First-principles data

Compound & Space group & Theory & Formation energy [eV per atom] \\
\hline
ZrTa2Al4 & #139 & GGA-PBEsol & -0.4 \\